1. MgY2Cu2 in P4/mbm, (100) surface, 3.8 Å film: r2SCAN+SOC calculated bandgap 0.0 eV
2. Ba2Al3GaO8 in P3: HSE calculated bandgap 5.4 eV
3. In2BiTe(1 1 0) surface in Cmcm, 9.1 Å film: DFT-LDA calculated bandgap 0.0 eV
4. Sc2Cu2Zn3(1 0 0) surface in C2/m, 12.5 Å film: HSE calculated bandgap 0.0 eV